Relaxed structures from a DFT study of a P vacancy near the interface of Al2O3 on In-terminated InP(001)

They can include metastable forms and reference structures, such as a clean host or a free molecule. Learned potentials proposed many of the starting structures, and made any amorphous part.

A periodic cell (Al116H4In112O196P95, charge +1), relaxed in HSE06:
523
Lattice="11.8136 11.8136 0 -11.8136 11.8136 0 0.3338 0.4991 31.6408" pbc="T T T"
In -5.387 5.71 0.012
In -5.381 17.521 0.01
In -2.844 3.051 0.139
O -3.95 10.816 0.102
O 7.857 10.813 0.106
In -11.3 11.943 0.067
In 0.512 11.948 0.07
In 2.74 3.315 0.22
In -0.322 6.296 0.165
In -2.838 14.868 0.151
In 2.738 15.134 0.238
In -0.317 18.103 0.171
In -5.747 11.835 0.433
In 6.061 11.835 0.434
In -2.902 9.216 0.887
In 8.91 9.213 0.885
In -8.881 9.085 0.978
In 2.929 9.088 0.976
P 4.517 4.737 1.566
P 4.513 16.562 1.577
P -1.537 4.643 1.694
P -4.399 13.574 1.71
P 7.41 13.579 1.704
P -1.531 16.453 1.708
P 1.546 1.706 1.819
P 1.357 7.416 1.844
P -4.499 7.477 1.782
P 7.314 7.472 1.782
P 1.536 13.521 1.83
P 1.363 19.226 1.849
P -1.185 10.761 1.862
P 10.63 10.759 1.855
P -7.267 10.623 2.046
P 4.539 10.625 2.049
In -5.915 15.071 3.146
In 5.894 15.074 3.147
In -0.005 3.183 3.161
In 3.067 6.077 3.202
In -2.85 12.106 3.212
In 8.958 12.103 3.194
In -0.001 15.002 3.196
In 3.062 17.891 3.235
In -2.964 6.087 3.254
In 0.037 9.104 3.312
In -2.966 17.897 3.261
In 0.038 20.915 3.309
In -5.838 8.983 3.374
In 5.973 8.982 3.364
In -8.837 12.137 3.379
In 2.968 12.136 3.387
P -1.451 1.767 4.743
P -4.439 4.645 4.744
P 1.537 4.618 4.66
P -1.457 7.579 4.728
P -4.319 10.565 4.702
P 7.492 10.565 4.689
P 4.529 13.588 4.75
P -4.434 16.438 4.75
P 1.537 16.434 4.693
P -1.455 19.391 4.723
P -7.389 7.588 4.804
P 4.416 7.577 4.79
P -10.259 10.551 4.79
P 1.536 10.554 4.803
P -7.278 13.583 4.753
P -1.455 13.576 4.765
In 0.083 6.109 6.135
In 0.012 0.222 6.166
In -2.956 3.186 6.207
In 2.987 3.197 6.181
In -5.869 6.128 6.248
In 5.954 6.128 6.218
In -2.892 9.087 6.217
In 8.919 9.083 6.197
In -5.818 12.035 6.189
In 5.99 12.036 6.166
In 0.022 12.06 6.213
In -2.936 15.007 6.248
In 2.997 15.005 6.22
In 0.069 17.935 6.172
In -8.81 9.102 6.289
In 3.006 9.104 6.264
P 1.551 1.683 7.666
P 4.469 4.622 7.705
P -1.433 4.697 7.666
P -4.374 7.623 7.702
P 1.483 7.593 7.707
P 7.426 7.621 7.685
P -7.309 10.599 7.712
P -1.429 10.558 7.704
P 4.503 10.588 7.693
P 10.382 10.566 7.683
P -4.393 13.509 7.725
P 1.521 13.523 7.688
P 7.426 13.509 7.703
P -1.422 16.487 7.68
P 4.463 16.472 7.71
P 1.508 19.415 7.7
In -0.17 2.961 8.959
In 3.179 6.302 9.037
In -2.886 6.171 9.191
In -5.847 9.104 9.185
In 0.017 9.084 9.203
In 5.976 9.114 9.161
In -2.903 12.031 9.187
In 8.89 12.014 9.159
In -8.788 12.06 9.207
In 3.001 12.056 9.162
In -5.87 14.974 9.213
In 0.044 15.002 9.162
In 5.946 15 9.169
In -2.89 17.966 9.153
In 2.995 17.952 9.174
In 0.036 20.9 9.162
P -4.378 4.68 10.625
P 1.505 10.584 10.632
P -1.417 13.518 10.645
P 4.468 13.535 10.643
P -4.373 16.496 10.626
P 1.502 16.497 10.642
P 4.488 19.413 10.64
P 1.501 22.391 10.63
P -1.31 7.499 10.698
P 4.513 7.625 10.687
P -4.376 10.566 10.673
P 7.436 10.561 10.665
P 10.368 13.491 10.684
P -7.472 13.661 10.696
P -1.423 19.425 10.652
In 2.702 3.505 11.986
In -2.898 3.242 12.113
In 0.299 5.913 12.08
In -2.863 9.033 12.112
In 2.944 9.083 12.089
In 8.914 9.07 12.128
In -5.887 12.128 12.089
In 5.973 12.087 12.108
In -2.88 15.03 12.092
In 2.981 15.026 12.097
In 5.977 17.96 12.14
In 2.962 20.873 12.064
In 5.998 6.122 12.168
In 0.043 12.049 12.154
In 11.88 12.028 12.177
In 0.046 17.957 12.156
P 1.49 1.836 13.549
P 4.425 4.66 13.543
P 4.464 10.549 13.478
P -7.362 10.559 13.459
P -4.371 13.589 13.549
P -1.37 4.643 13.598
P -4.319 7.582 13.629
P 1.526 7.603 13.604
P 7.491 7.587 13.647
P -1.462 10.549 13.599
P 10.347 10.556 13.616
P 1.5 13.592 13.59
P 7.459 13.58 13.566
P -1.421 16.464 13.627
P 4.481 16.467 13.58
P 1.514 19.455 13.625
In -5.831 9.179 14.946
In -8.782 12.104 14.873
In 3.03 12.064 14.917
In 5.983 9.172 14.97
In -2.919 12.101 15.04
In -5.909 14.993 15.036
In 3.002 17.933 15.045
In -2.827 6.092 15.14
In 3.023 6.133 15.063
In -0.05 9.018 15.09
In 8.907 12.106 15.067
In 5.943 14.996 15.073
In -0.042 20.856 15.122
In 0.01 3.181 15.179
In 0.022 15.013 15.166
In -2.859 17.892 15.176
P 1.412 22.588 16.35
P 1.398 10.737 16.358
P -7.181 13.292 16.44
P 4.644 13.286 16.449
P 4.605 19.41 16.424
P 4.611 7.598 16.451
P -4.548 10.771 16.452
P 7.269 10.771 16.464
P 1.56 4.697 16.581
P -1.43 13.463 16.623
P -4.413 16.392 16.608
P 7.448 16.402 16.608
P 1.562 16.51 16.587
P -1.311 7.456 16.722
P 10.388 13.461 16.653
P -1.317 19.27 16.73
In 2.953 9.12 17.442
In 2.957 20.945 17.427
In -3.009 9.114 17.519
In 8.806 9.114 17.533
In -8.779 14.747 17.657
In 3.036 14.739 17.654
In -5.495 6.432 17.949
In 6.317 6.43 17.967
In -3.012 14.783 18.136
In 0.311 0.444 18.173
In 0.297 12.258 18.158
In 8.815 14.793 18.16
O 1.482 19.776 18.342
O 1.483 7.951 18.358
In 0.506 6.151 18.469
In -5.78 12.149 18.46
In 6.035 12.153 18.468
In 0.494 17.977 18.464
O -4.528 8.107 18.579
O 7.288 8.106 18.592
O 1.489 2.033 18.776
O 1.483 13.842 18.767
O -4.065 13.208 19.139
O 7.753 13.212 19.145
O -7.405 15.121 19.157
O 4.409 15.121 19.153
H -2.241 4.045 19.287
O -9.134 10.134 19.292
O 2.679 10.13 19.301
O -3.197 10.219 19.337
O 8.615 10.223 19.347
H -2.253 15.856 19.256
O 3.327 5.969 19.678
Al 1.305 8.993 19.749
O -7.506 12.483 19.749
O 3.323 17.782 19.671
Al 1.307 20.81 19.74
O -6.185 10.25 19.797
O 5.629 10.251 19.805
O 4.304 12.483 19.753
O 0.663 4.582 19.912
Al -4.685 9.283 19.907
Al 7.127 9.286 19.916
O 0.657 16.396 19.901
O 6.023 17.632 19.943
Al 4.553 4.809 20.006
O -0.396 9.341 20.005
Al 4.551 16.624 19.999
O -5.788 17.63 19.957
O -0.396 21.155 20.001
O -0.317 11.788 20.069
O 11.502 11.787 20.081
Al 1.091 2.907 20.244
Al 1.088 14.72 20.234
Al -1.735 10.641 20.319
Al 10.081 10.644 20.325
Al -7.85 10.834 20.318
Al 3.962 10.834 20.322
O -0.113 6.931 20.617
O -0.115 18.744 20.611
Al -7.464 14.032 20.746
Al 4.348 14.034 20.745
O -0.436 2.455 21.009
Al -3.886 13.223 20.955
Al 7.929 13.223 20.96
O -0.436 14.268 21.005
O 2.241 8.314 21.098
O -5.596 13.983 21.121
O 6.217 13.983 21.122
Al 3.036 18.598 21.147
O 2.24 20.128 21.09
O 2.563 2.915 21.23
Al 3.039 6.785 21.154
O 2.56 14.73 21.222
O -2.322 12.247 21.327
O 9.492 12.248 21.332
Al 0.394 5.482 21.398
O -4.693 8.215 21.369
O 7.121 8.217 21.376
Al 0.392 17.293 21.389
Al -5.656 6.697 21.522
Al 6.159 6.699 21.532
Al -0.875 8.324 21.494
Al -0.873 20.137 21.492
O -2.282 9.52 21.587
O -7.1 15.812 21.589
O 4.711 15.814 21.583
O -2.278 21.334 21.592
O -3.315 14.86 21.691
O 8.498 14.86 21.695
Al -0.476 12.596 21.786
Al 11.337 12.599 21.796
O -8.664 10.634 21.975
O 3.15 10.635 21.98
Al -1.592 3.241 22.137
O 2.059 5.628 22.138
O 4.498 6.884 22.136
O -4.545 11.951 22.139
O 7.268 11.952 22.143
Al -1.592 15.053 22.134
Al -5.155 15.472 22.123
Al 6.657 15.472 22.123
O 2.056 17.441 22.13
O 4.497 18.696 22.128
O -7.571 12.962 22.339
O 4.24 12.968 22.34
O -0.938 4.874 22.403
O -0.939 16.687 22.397
O -10.61 12.703 22.547
O 1.203 12.704 22.544
O -4.935 17.238 22.545
O 6.876 17.239 22.539
Al 3.02 4.059 22.594
O -1.985 7.372 22.627
Al 2.128 9.242 22.623
Al 3.017 15.873 22.588
O -1.983 19.184 22.626
Al 2.128 21.054 22.617
Al -3.379 8.551 22.669
O 0.31 9.036 22.677
Al -3.376 20.365 22.673
O 0.311 20.848 22.675
Al -5.898 12.871 22.813
Al 5.914 12.872 22.814
Al -2.898 11.509 23.005
Al 8.915 11.509 23.009
Al -8.996 12.117 22.993
Al 2.817 12.12 22.992
O -1.002 11.444 23.189
O 10.811 11.444 23.195
O -0.884 2.284 23.451
O -0.885 14.102 23.451
O -5.355 14.472 23.568
O 6.457 14.473 23.569
Al -1.618 17.822 23.649
Al -1.62 6.011 23.651
O 1.567 3.706 23.767
O 2.852 8.086 23.78
O -3.308 9.967 23.844
O 8.505 9.967 23.847
O 1.567 15.519 23.764
O 2.852 19.898 23.774
O 4.102 4.733 23.873
O 4.101 16.545 23.868
Al 0.985 2.021 23.954
Al 3.779 6.546 23.975
O -4.247 7.696 24.016
O 7.568 7.695 24.02
Al -0.079 10.206 23.969
Al 0.982 13.835 23.951
Al 3.78 18.358 23.968
Al -0.078 22.017 23.969
Al -4.642 6.007 24.24
O 1.751 10.313 24.225
O -3.034 12.909 24.16
O 8.778 12.91 24.163
Al -4.637 17.819 24.244
O 1.753 22.126 24.222
O -2.94 5.188 24.448
O -2.936 17 24.45
O -9.068 13.021 24.542
O 2.743 13.021 24.542
O -0.145 6.344 24.598
O -5.711 12.237 24.588
O 6.1 12.238 24.589
O -0.146 18.156 24.597
Al -4.535 13.54 24.796
Al 7.276 13.541 24.797
Al 1.134 5.089 24.866
O 5.273 6.834 24.863
Al 1.134 16.902 24.864
O 5.274 18.647 24.857
Al -1.583 13.455 25.111
Al 10.231 13.455 25.113
Al 2.364 8.955 25.242
Al 2.365 20.766 25.237
Al -3.675 8.952 25.282
Al 8.138 8.952 25.286
O 0.203 1.425 25.418
O 2.569 5.938 25.384
O -0.852 9.561 25.411
O 0.202 13.236 25.416
Al -6.829 16.362 25.391
Al 4.982 16.36 25.387
O -5.088 16.567 25.415
O 6.723 16.566 25.411
O 2.569 17.752 25.38
O -0.851 21.373 25.411
O -5.486 9.567 25.591
O 6.328 9.568 25.595
O -2.406 7.586 25.751
O -2.407 19.4 25.756
Al -3.36 4.13 25.904
Al -0.489 7.759 25.87
Al -3.357 15.943 25.906
Al -0.489 19.571 25.871
O -1.659 3.322 25.987
Al -6.436 8.16 26.047
O -1.657 15.135 25.988
Al 5.377 8.16 26.052
Al -5.768 11.244 26.064
Al 6.044 11.245 26.066
Al -8.165 13.204 26.061
Al 3.646 13.204 26.06
O -7.254 14.775 26.135
O 4.558 14.774 26.134
O -4.037 14.306 26.24
O 7.774 14.307 26.241
O 1.209 8.307 26.376
O 3.696 8.743 26.356
O 1.21 20.121 26.373
O 3.696 20.555 26.351
O 0.996 4.281 26.454
O -2.123 12.283 26.503
O 9.691 12.283 26.506
O 0.997 16.095 26.451
O -7.277 11.821 26.75
O 4.536 11.822 26.751
O -3.252 9.722 26.888
O 8.563 9.722 26.892
Al -1.577 10.52 26.881
Al 10.237 10.518 26.882
Al 0.713 0.976 27
O 4.462 5.321 27.013
Al 0.712 12.79 26.999
O 4.461 17.135 27.009
Al 2.581 5.084 27.139
Al 2.58 16.898 27.136
Al -0.441 3.592 27.244
O -0.754 6.538 27.201
Al -2.518 6.646 27.234
O -5.285 7.456 27.249
O 0.213 11.177 27.244
Al -0.439 15.406 27.245
O -0.752 18.352 27.204
Al -2.516 18.458 27.238
O 0.213 22.99 27.243
O 6.53 7.456 27.253
O -9.46 13.247 27.308
O 2.352 13.248 27.308
O -3.209 5.054 27.441
O -4.913 12.088 27.418
O 6.899 12.089 27.42
O -3.207 16.867 27.444
Al -3.426 13.109 27.597
Al 8.386 13.11 27.599
Al 2.569 8.084 27.741
Al 2.57 19.898 27.738
Al -7.04 15.459 27.892
Al 4.771 15.46 27.891
O -0.303 1.998 28.054
O 1.901 6.425 28.107
O -0.303 13.813 28.053
O 1.902 18.239 28.104
Al -4.169 8.862 28.248
Al 5.522 6.326 28.265
Al 7.648 8.861 28.253
Al 5.52 18.14 28.262
O 3.034 3.792 28.367
O -1.021 9.428 28.421
O 3.032 15.607 28.365
O -1.019 21.239 28.422
O 4.13 7.551 28.536
Al -6.457 12.181 28.535
Al 5.354 12.185 28.536
O 4.129 19.364 28.533
Al 0.248 6.135 28.555
O -5.727 9.682 28.643
O -6.962 13.895 28.635
O 4.85 13.898 28.637
O -5.691 16.442 28.645
O 6.121 16.443 28.641
Al 0.25 17.95 28.556
O -2.992 7.476 28.659
O 6.092 9.681 28.651
O -2.99 19.288 28.663
O -0.165 4.433 28.823
O 1.977 9.53 28.847
Al 0.386 10.371 28.772
O -3.286 14.5 28.757
O 8.526 14.503 28.759
O -0.161 16.247 28.824
O 1.98 21.343 28.845
Al 0.388 22.182 28.771
Al -8.78 13.738 28.935
Al 3.031 13.741 28.935
Al -3.965 16.073 28.912
Al 7.846 16.076 28.91
O -2.629 12.141 29.053
O 9.181 12.142 29.056
O -8.151 11.95 29.335
O 3.661 11.952 29.335
Al -1.174 13.039 29.422
Al 10.64 13.036 29.422
Al -6.659 8.551 29.564
Al 5.155 8.551 29.567
Al -1.817 8.4 29.672
Al -1.813 20.211 29.675
O -0.348 7.11 29.814
O -3.344 9.547 29.755
O 8.475 9.548 29.759
O -0.343 18.923 29.818
O -5.736 7.081 29.944
O 6.077 7.079 29.947
O -0.039 11.715 29.906
O -0.037 23.526 29.904
Al -8.808 10.503 29.958
Al 3.004 10.506 29.957
Al -3.804 11.206 29.982
Al 8.006 11.205 29.984
O -5.396 12.037 30.027
O 6.415 12.039 30.028
O 1.717 2.153 30.151
Al 0.546 3.492 30.174
O 1.717 13.969 30.152
Al 0.547 15.308 30.178
O -3.73 4.828 30.629
O -3.726 16.638 30.632
O -0.93 2.492 30.727
O -7.663 9.371 30.705
O 4.148 9.373 30.705
O -0.93 14.307 30.729
H -7.548 14.861 30.853
H 4.259 14.868 30.863
O 1.258 4.729 31.21
O 1.257 16.546 31.215
O -1.461 8.427 31.429
O -9.707 10.836 31.425
O 2.105 10.841 31.425
O -1.461 20.235 31.433
